Calculated properties

| formula | symmetry | system | functional | remark | result |
|---|---|---|---|---|---|
| rhombohedral SnSb2Te4 | #166 | sheet, 2 layers | rev-vdW-DF2 | - | E_vac − E_CBM 4.5 eV |
| MoGeSi | I4mm | (110) surface, 6.9 Å film | DFT-PBEsol | - | surface formation energy 2.2 J/m^2 |
| rhombohedral ordered Sn0.5Ge0.5 | #166 | Sn-site Ta (TaSn), 1 in 14 | DFT-PBEsol | - | a-axis length 4.302 Å; c-axis lattice parameter 21.24 Å; mean distance between the dopant and its 4 nearest neighbours 2.585 Å; relative change in volume per atom -0.732 % |
| cubic SnSTe | #216 | (001) surface plane, 16.9 Å film | DFT-PBEsol | doubtful: it includes the strain energy of another functional's geometry | surface formation energy 0.3 J/m^2 |